Simulation summary

Nb$_{3}$Ru (Pm-3n), Ta$_\text{Nb}$, 1 in 24 by TM (remark: doubtful: it includes the strain energy of another functional's geometry) -> ΔE$_{sub}$ -0.08 eV
Bi$_{4}$Sb$_{2}$S$_{2}$Te$_{7}$ (P1), Ge$_\text{Bi}$ (site 3 of 4), 1 in 8 by HSE06+D3(BJ) (remark: doubtful: it includes the strain energy of another functional's geometry) -> ΔE$_{sub}$ 0.82 eV
MgCuIn$_{4}$ (I4/mcm), Cd$_\text{Mg}$, 1 in 4 by optB88-vdW (remark: doubtful: it includes the strain energy of another functional's geometry) -> ΔE$_{sub}$ 0.31 eV
ScRuNiZn (F-43m), Hf$_\text{Sc}$, 1 in 8 by PET-MAD-S 1.6 (machine-learned potential) -> ΔE$_{sub}$ -0.24 eV
LiZrPdAl (F-43m), Ta$_\text{Zr}$, 1 in 8 by PET-OMat-S (machine-learned potential) -> ΔE$_{sub}$ 1.36 eV
InCdBr$_{3}$ (Pnma), S$_\text{Br}$ (2-fold site), 1 in 24 by DFT (LDA) (remark: doubtful: it includes the strain energy of another functional's geometry) -> ΔE$_{sub}$ 1.63 eV
In$_{3}$SbTe$_{6}$ (P2$_{1}$/m), Se$_\text{Te}$ (site 1 of 6), 1 in 24 by rVV10 -> ΔE$_{sub}$ -0.34 eV
As2Se3 (C2/m), Rh substituting for As (6-fold site), 1 in 12 by r²SCAN+rVV10 -> ΔE$_{sub}$ -1.12 eV
tetragonal CuAg2PTe4 (#82), Pd_Ag (site 2 of 2), 1-in-8 replacement by MS0 (remark: doubtful: it includes the strain energy of another functional's geometry) -> ΔE$_{sub}$ -0.02 eV
Hf5TiC3N3 (P3m1), O substituting for N (site 2 of 3), 1 in 9 by hybrid DFT (HSE06) -> ΔE$_{sub}$ -1.20 eV
NbAu$_{2}$ (P6/mmm), Bi$_\text{Nb}$, 1 in 9 by DFT (PBEsol) (remark: doubtful) -> ΔE$_{sub}$ 1.92 eV
HfZrTa$_{2}$Se$_{8}$ (Cm), W$_\text{Ta}$ (site 2 of 2), 1 in 4 by DFT (r2SCAN) (remark: doubtful: it includes the strain energy of another functional's geometry) -> ΔE$_{sub}$ 1.74 eV
La$_{2}$Rh$_{5}$B$_{4}$ (Fmmm), Pt$_\text{Rh}$ (site 1 of 3), 1 in 15 by DFT (r2SCAN) -> ΔE$_{sub}$ 0.15 eV
Pb$_{3}$Sn$_{2}$HgSe$_{6}$ (P-1), Sb$_\text{Pb}$ (site 2 of 2), 1 in 9 by DFT (PBEsol) -> ΔE$_{sub}$ 0.67 eV
CaV$_{2}$O$_{5}$ (P2$_{1}$/m), Cd$_\text{V}$, 1 in 8 by r²SCAN+rVV10 (remark: doubtful: it includes the strain energy of another functional's geometry) -> ΔE$_{sub}$ 4.89 eV
rhombohedral K2RbSbBr6 (#146), Cl_Br (site 2 of 2), 1-in-18 replacement by r²SCAN+D3(BJ)-ATM (remark: doubtful: it includes the strain energy of another functional's geometry) -> ΔE$_{sub}$ -0.25 eV
Li$_{8}$Pb$_{3}$ (C2/m), Ge$_\text{Pb}$ (14-fold site), 1 in 9 by MACE-MPA-0 (machine-learned potential) -> ΔE$_{sub}$ 0.01 eV
BaPdAg$_{2}$In$_{4}$ (R-3m), Cu$_\text{Pd}$, 1 in 4 by BEEF-vdW (remark: doubtful: it includes the strain energy of another functional's geometry) -> ΔE$_{sub}$ 1.19 eV
BaNbP2O8 (C2/m), Cl substituting for O (site 2 of 3), 1 in 24 by r²SCAN+D3(BJ) -> ΔE$_{sub}$ 3.81 eV
K$_{2}$NaIrH$_{6}$ (Fm-3m), Cd$_\text{Ir}$, 1 in 4 by PET-OMat-S+D3(BJ) (machine-learned potential) -> ΔE$_{sub}$ 2.90 eV
CdGa$_{2}$O$_{4}$ (P-42m), Si$_\text{Ga}$, 1 in 8 by DFT (r2SCAN) (remark: doubtful) -> ΔE$_{sub}$ -2.05 eV
Au$_{2}$In (Cmc2$_{1}$), Cd$_\text{In}$, 1 in 12 by DFT (r2SCAN) (remark: doubtful) -> ΔE$_{sub}$ 0.10 eV
Cu$_{2}$HgSiSTe$_{3}$ (Cm), Sb$_\text{Te}$ (site 1 of 2), 1 in 12 by SOGGA (remark: doubtful: it includes the strain energy of another functional's geometry) -> ΔE$_{sub}$ 0.67 eV
Ba$_{2}$Ag (P31m), Zn$_\text{Ag}$ (site 1 of 2), 1 in 9 by MACE-MPA-0 (machine-learned potential) -> ΔE$_{sub}$ 0.23 eV